Calculated properties

According to LAK on r2SCAN+rVV10 geometries, 2H-MoSe2 (P63/mmc) with Sb on 2.08% of the Se sites (6.7×10²⁰ cm⁻³) (bulk layered crystal, periodic array of neutral dopants, at the undoped r2SCAN+rVV10 lattice, no spin-orbit coupling) (remark: the same calculation in HSE06 missed its lab check; the sampled k-points may miss some valleys) has an optical effective mass of the undoped host with the same number of holes in a jellium background of 0.993 m₀ and an unscreened plasmon energy of the undoped host at matched hole density in a homogeneous neutralizing background of 0.967 eV.
At the transition-state theory with Eckart tunneling on PW6B95-D3(BJ)//ωB97X-D3(BJ) level, the gas-phase reaction Hf(CH3O)3Cp + SiH(OSiH3)3 → HfH(CH3O)3 + Si(OSiH3)3(cyclo[CHCHCHCHCH]) (second reactant: a molecular model of a hydride; surface modeled: silica) (remark: not checked against measurements; another of the model's groups binds in the highest saddle, which may lie too low) shows a log₁₀ of the rate coefficient in cm³ molecule⁻¹ s⁻¹ at 100 °C in the high-pressure limit of -31.2, a log₁₀ of the rate coefficient in cm³ molecule⁻¹ s⁻¹ at 200 °C in the high-pressure limit of -28.2, a log₁₀ of the rate coefficient in cm³ molecule⁻¹ s⁻¹ at 300 °C in the high-pressure limit of -26.3 and a log₁₀ of the rate coefficient in cm³ molecule⁻¹ s⁻¹ at 400 °C in the high-pressure limit of -24.8.
At the HSE06 ΔSCF on r2SCAN+rVV10 geometries level, a surface Zn atom (bonded to 3 O, and to N of the adsorbate; 1.1 Å below the adsorbate-free surface's top heavy atom) beside the adsorbed product of the step O-Sn(NMe2)3* + H2O → O-Sn(NMe2)2(OH)* + HNMe2 (earlier: Sn(NMe2)4 binds at O-H and loses NMe2 as HNMe2) on hydroxyl-terminated wurtzite ZnO(0001) with bridging OH at a surface density of 5.6 nm⁻² (adsorption density 0.92 nm⁻²) (remark: its lab check passed, but had no case like this; the slab has an unscreened polarization field; the slab's own field lowers the top's lines by roughly 0.2 eV against the substrate's; its calibration, in a metal, may not carry over; the product may have lower forms) shows a Zn 2p3/2 BE (vs. E_vac of the adsorbate-free surface, one-point calibration to experiment) of 1024.38 eV.
At the LAK on r2SCAN geometries level, an O atom (bonded to 3 In and 1 Ga; 3.98 Å from the defect) at interstitial H (charge +1; as a hydroxyl; nearest metals Zn at 2.4 Å, Zn at 2.5 Å, Zn at 2.5 Å, In at 2.6 Å and In at 3.0 Å) in amorphous oxide with a metal composition of In:Ga:Zn = 2:1:2 (remark: such values missed their lab check; a learned potential made the glass; includes a lasting rearrangement of the glass) shows a ¹⁷O NMR quadrupolar coupling parameter C_Q of 2.81 MHz.
According to r2SCAN on r2SCAN+rVV10 geometries, a C atom (in CHO2; bonded to H and 2 O) of reacted HCOOH (split into CHO2 (on Sn) and H (on O)) on pristine (110) facet of rutile-type SnO₂ (adsorption density 0.78 nm⁻²) (remark: other products may be lower; less sure, as electrons probably drifted into a level that the hole pulls down) has an atoms-in-molecules (AIM) charge on C with the core vacancy present and its charge counted of 0.52 e and a Bader electrons gained by the adsorbate upon core-hole creation (overestimates the charge transfer) of 0.35.
According to DFT-r2SCAN, a Ga atom (bonded to 4 O; to 5 O without the defect; 3.93 Å from the defect) at an O vacancy (charge +2; the missing O was bonded to 2 In and 1 Ga; nearest metals Ga at 1.9 Å, In at 2.5 Å, In at 2.8 Å, In at 3.2 Å and In at 3.6 Å) in amorphous In-Ga mixed oxide with a molar In-to-Ga ratio of 2:1 (remark: such values missed their lab check; a learned potential made the glass; includes a lasting rearrangement of the glass) has a ⁷¹Ga C_Q of -14.0 MHz and an EFG tensor asymmetry of 0.54.
At the PBEsol on r2SCAN geometries level, La diffusing by the vacancy mechanism in Os-Al compound OsAl (Pm3̄m, cubic) (occupying the Al lattice site, associated with a missing Al atom) (remark: the same calculation in r2SCAN missed its lab check; an upper bound) shows a Q at fixed vacancy concentration of 3.49 eV.
According to r2SCAN with semicore states, an O atom (bonded to 1 In, 2 Ga and 1 Zn at 1.86 to 2.45 Å) in amorphous In-Ga-Zn oxide (In:Ga:Zn = 1:3:2) (defect-free, quenched sample 8) (remark: such values missed their lab check; a learned potential made the glass; the sign means little, as η is near 1) has a ¹⁷O NMR quadrupolar coupling parameter C_Q of 2.05 MHz.
According to RPBE//r2SCAN+rVV10, the reaction H2(g) + Cl* → H* + HCl(g) (exchange with a surface group; the molecule's H atom bonds to the surface group's Cl atom, and the rest of the molecule stays on the surface) at a surface In atom on otherwise clean (110)-oriented InP surface (P-H at a neighbouring site, 1.47 nm² periodic surface cell) (remark: not checked against measurements; the products lie above the transition state; the saddle covers only part of the step) has an activation barrier from the start of the path of 0.50 eV, a saddle-point energy relative to the separated reactants of 0.53 eV and an Ea,overall incl. desorption (largest energy increase from any state to a later one) of 0.99 eV.
At the HISS level, a W vacancy near the interface of a-HfO₂ on single-layer WS₂ (3.1 Å into the monolayer WS2 from interface 2, at a site bonded to 6 S, Fermi level at the VBM of monolayer WS2, against bcc W) (remark: one site in one model; includes a wider rearrangement of the stack; not converged with the cell's size; a hybrid's energy for a metal is a doubtful reference; not checked against measurements) shows a defect formation energy in charge state +3 of 5.96 eV.
According to RPBE//rev-vdW-DF2, the reaction Nb(CH3)3Cl2* → Nb(CH3)2Cl2* + CH3* on Si-terminated NbSi2(10-12) precovered with 6.5 CH3 per nm² (1.53 nm² cell) (remark: the barrier may be far too high, as the path may not begin at the reactant's lowest pose; the saddle has no imaginary mode on a rigid slab; the surface itself rearranges; the layer rearranges into a higher form than its reference, and a lower one may exist; may include a further rebuilding of the surface) has an energy of the activated complex relative to the reactant in the gas phase of 4.06 eV.
According to HSE06 on r2SCAN geometries, an O atom (bonded to 4 In; 2.91 Å from the defect) at an O vacancy (charge 0; the missing O was bonded to 3 In; nearest metals In at 1.7 Å, In at 1.8 Å, In at 2.1 Å, In at 3.5 Å and In at 3.8 Å) in amorphous In-Zn oxide (In:Zn = 5:1) (remark: such values missed their lab check; a learned potential made the glass; it may ionize in a larger cell) has a ¹⁷O NMR quadrupolar coupling parameter C_Q of 4.85 MHz.
At the DFT-r2SCAN level, an O atom (bonded to 1 In and 2 Ga; 3.92 Å from the defect) at an O vacancy (charge +2; the missing O was bonded to 1 In and 2 Ga; nearest metals Ga at 1.7 Å, Ga at 1.8 Å, In at 2.1 Å, Ga at 2.9 Å and Ga at 3.2 Å) in amorphous In-Ga mixed oxide with a molar In-to-Ga ratio of 1:1 (remark: not checked against measurements; a learned potential made the glass; includes a lasting rearrangement of the glass; without the cell's charged background, about 0.2 eV higher per unit of positive charge; with the core hole its sign may differ) shows an initial-state O 1s binding energy relative to the average for oxygen in the defect-free film of 0.42 eV and a ΔEB(O 1s, initial state) with respect to the same site in the defect-free cell of 0.54 eV.
According to r2SCAN molecular dynamics, one impact of a neutral 35 eV Ar atom on bare Si0.5Ge0.5(100), with buckled dimers (p(2×2)) (incident along the normal, aimed at a point 0.1 Å from the middle of the widest gap between the top atoms, on a line that passes 0.51 Å from Ge 2.9 Å below the top and 1.52 Å from Ge 4.3 Å below the top, slab at 0 K, depths below the host's highest atom, negative above it) (remark: one trajectory, not a mean) has an E_kin of the projectile at 1 fs of 35.03 eV, an E_kin of the projectile at 6 fs of 34.99 eV, an E_kin of the projectile at 11 fs of 34.71 eV, an E_kin of the projectile at 16 fs of 33.63 eV, an E_kin of the projectile at 21.2 fs of 30.41 eV and an E_kin of the projectile at 26.8 fs of 23.24 eV.
At the harmonic transition-state theory on optB88-vdW//rev-vdW-DF2 level, the reaction HCOOH* → COOH* + H* on Ru(0001) precovered with 1.3 hfac per nm² (1.59 nm² cell, hfac: hexafluoroacetylacetonate) (remark: the same calculation in rev-vdW-DF2 missed its lab check on clean surfaces' barriers) shows a log₁₀(k_−1/s⁻¹), reverse step, per site with θ = 1 for each reacting adsorbate, T = 300 °C of 4.6.
At the r2SCAN+rVV10 level, the reaction Si-N + HCl → Si-Cl + H-N of one molecule with one Si-N bond in non-crystalline Si₄O₅N₂ (one 1.75 Å bond picked for low TS energy and forming Si–N–Si angles of 115° and 129°, with 2 O and 2 N on the attacked Si and 3 Si on the leaving N) (remark: a learned potential made the glass) shows a zero-point correction ΔE_ZPE for the intact molecule adjacent to the bond before reaction (vs. isolated molecule and pristine glass) of 0.05 eV.
At the r2SCAN ΔSCF on HSE06 geometries level, an O atom (bonded to 1 Si at 1.60 Å and 1 Hf at 2.00 Å with an angle of 101°; 2.3 Å from the defect's centre; 1.4 Å into the amorphous SiO2 from the interface) at interstitial H (charge -1; 2.5 Å into the amorphous SiO2 from the interface) in a stack of amorphous SiO₂ capped with amorphous Hf₀.₅Zr₀.₅O₂ (remark: atoms' shifts narrowly missed their lab check; one small model of the interface; includes this model's interface dipole) shows a ΔBE(O 1s) vs. the interior mean of defect-free amorphous Hf₀.₅Zr₀.₅O₂ of -0.10 eV.
According to harmonic transition-state theory on r2SCAN+rVV10//rev-vdW-DF2, the reaction Si2Cl6* → SiCl2SiCl3* + Cl* on Si-terminated IrSi(011) (axes b < a < c) precovered with 3.8 PF3 per nm² (A = 1.57 nm²) (remark: the same calculation in rev-vdW-DF2 missed its lab check on clean surfaces' barriers; the saddle has no imaginary mode on a rigid slab; the saddle is mainly another motion than the bond's breaking; may be too fast, as any rise to the separated fragments isn't counted) has a log10 k_fwd (s⁻¹) at 200 °C of -1.6, a log10 k_fwd (s⁻¹) at 300 °C of 0.8, a log10 k_fwd (s⁻¹) at 400 °C of 2.5 and a log10 of the reactive uptake coefficient at 300 °C, excluding site blocking by the layer of -11.2.
At the r2SCAN+rVV10 level, the etch reaction MgF2(s) + 2 CF3COOH(g) → Mg(CF3COO)2(g) + 2 HF(g) of MgF₂(s) (P42/mnm) shows an overall energy of reaction per atom etched of 3.43 eV.
At the HSE06 on r2SCAN geometries level, a Zn atom (bonded to 4 O; 3.50 Å from the defect) at interstitial H (charge -1; as H on metal; nearest metals Zn at 1.7 Å, Zn at 1.7 Å, Zn at 2.6 Å, Ga at 2.7 Å and Zn at 2.7 Å) in amorphous Ga-Zn mixed oxide with a molar Ga-to-Zn ratio of 1:2 (remark: such values missed their lab check; a learned potential made the glass; usually not the lowest form at this charge) shows a ⁶⁷Zn quadrupole coupling constant (C_Q) of -39.1 MHz.
According to HSE06 on r2SCAN+rVV10 geometries, a free-standing (010) film of 6 cation layers cut from polar orthorhombic (Pca21) ZrO2 (polar axis c, with 1 HCl taken up on each face per 27 Å² cell) (remark: not checked against measurements; the bare film is only metastable; sensitive to the arrangement of H) has a change in ionization potential relative to the bare film (from the bulk VBM, averaged over both surfaces) of 0.64 eV.
At the rev-vdW-DF2 level, the band of the rock of CH3 bonded to C (mixed with the rock of CH2 bonded to two C; twist of CH2 bonded to two C; one mode per cell) at the reacting site after the step Si-H* + Ru(EtCp)(dmpd) → Si-Ru(EtCp)* + Hdmpd (dmpd = 2,4-dimethylpentadienyl) on Si(100)-(2×1), with one H on each dimer atom (1.2 nm² cell) (remark: not checked against measurements; the product may have lower forms) shows a surface-normal component of the infrared intensity per cell of 0.1 km/mol.
At the level of a mean-field microkinetic model on optB88-vdW//rev-vdW-DF2 (worse than guessing on published processes), thermal ALD of W on W(110) from WOCl4, then HI, then H2 (doses: 10 Pa for 2 s then 100 Pa for 10 s then 100 Pa for 10 s, with 5 s purges) (remark: this model missed its lab check; the window has gaps; near this end, the outcome rests on a by-product's vapour pressure, which is very unsure) shows a lower limit of the ALD temperature window (scanned from 50 to 400 °C) of 100 °C.
According to r2SCAN ΔSCF on r2SCAN+rVV10 geometries, an S atom (bonded to 2 H, and to Hf of the surface) of intact adsorbed H2S on amorphous HfO2 with 6.7 F per nm² (coverage 0.84 per nm²) (remark: not checked against measurements; one small patch, and a learned potential made the glass; the surface is metastable, as it has a lower form) has a S 2p3/2 binding energy shift relative to S bonded to 2 H in gas-phase H₂S of 0.24 eV, an initial-state contribution to the S 2p3/2 core-level shift relative to S bonded to 2 H in gas-phase H₂S of 1.68 eV and a final-state term of ΔBE(S 2p3/2) vs. gas-phase H₂S (reference S bonded to 2 H) of -1.44 eV.
At the r2SCAN on HSE06 geometries level, F on O's site next to F on O's site in HfZrO4 (Pc) (polar orthorhombic phase, Hf and Zr in alternate (001) planes, charge -1, spin 1/2, on the O site with 1 Hf and 2 Zr at a mean 2.11 Å and the O site with 1 Hf and 2 Zr at a mean 2.11 Å, about C1 symmetry, nucleus: Zr with 5 O at 2.17 to 2.80 Å and 2 F at 2.20 to 2.32 Å, with the most spin) (remark: not checked against measurements; this charge is never the stable one) shows a quadrupolar coupling constant of ⁹¹Zr of -16.2 MHz.
At the r2SCAN+rVV10 level, an interstitial Si atom in Ge₄Se₃S (P1̄, triclinic) (ordered alloy) shows a d_min(Si–S), q = +4 of 2.14 angstrom, a d_min(Si–S), q = +2 of 2.14 angstrom, a d_min(Si–S), q = 0 of 2.13 angstrom and a d_min(Si–S), q = -2 of 2.11 angstrom.
According to harmonic transition-state theory on rev-vdW-DF2, the decomposition of adsorbed CH₃C(CH₂)(CH₃)N to adsorbed CH₃C(CH₂)CH₃ and adsorbed N on silicon-terminated Mo₃Si(110) with 14.8 preadsorbed silicon atoms per square nanometer (A = 1.35 nm²) (remark: this method missed its lab check on clean surfaces' barriers; the surface itself rearranges; an adsorbed state may be short-lived; the layer has a lower arrangement that the search missed; the layer rearranges into a lower form than its reference; the barrier may be too low, as DFT didn't follow the whole path) has a log10 k_fwd (s⁻¹) at 200 °C of 5.3, a log10 k_fwd (s⁻¹) at 300 °C of 6.9 and a log10 k_fwd (s⁻¹) at 400 °C of 8.1.
According to CCSD(T)//ωB97X-D3(BJ), the gas-phase ion-pair formation e⁻ + GaPhCl2 → GaPhCl⁺ + Cl⁻ + e⁻ (remark: not checked against measurements) has a thermochemical threshold Eth(0 K) of 7.74 eV.
At the DD-PBE0 level, interstitial H in amorphous In-Ga-Mg-O with an In:Ga:Mg atomic ratio of 1:1:1 (model 4 (154 atoms/cell), Fermi level at EC, reservoir ½H₂) (remark: a learned potential made the glass; not checked against measurements) shows a defect formation energy at the lowest-energy site, q = +1 of -0.34 eV, an energy of formation at the most favourable site (charge -1, only the hydride included at -1) of -0.14 eV and a most-stable-site formation energy (charge -1, OH plus two adjacent trapped electrons) of -0.75 eV.
At the DD-RSH-CAM level, an interstitial Ni atom in cubic yttrium(III) oxide (Ia3̄, cubic) (remark: a lower state may be missing; less sure for a partly filled d or f shell; the carriers may be the host's own; a charge may not be stable; the host's gap may be too wide; this method missed its lab check) shows an E(2-/-) - E_VBM of 6.62 eV and an E_CBM - E(2-/-) of 0.46 eV.
According to r2SCAN-D4//ωB97X-D3(BJ), the gas-phase dissociative electron attachment e⁻ + SbCl2(OtBu) → SbCl(OtBu) + Cl⁻ (remark: not checked against measurements) has a thermochemical threshold Eth(0 K) of -0.05 eV.
At the r2SCAN-D4/SMD//B3LYP-D4 with no outer waters level, the complexation equilibrium [Co(H₂O)₆]²⁺ + C₉H₆NO⁻ ⇌ [Co(C₉H₆NO)(H₂O)₄]⁺ + 2 H₂O in water (ligand, in any protonation state: 8-hydroxyquinolinate) (remark: the same calculation in ωB97M-V/SMD missed its lab check; the method's mean absolute error on like measurements is 10.1 log units) shows a decadic logarithm of the complexation constant at 25 °C of 17.5.